Calculated properties

* Bi4S4I3Cl [P3m1, No. 156]: SOGGA (remark: doubtful: it includes the strain energy of another functional's geometry) formation energy referenced to the P3m1 phases of BiSCl and BiSI 1.475 meV/atom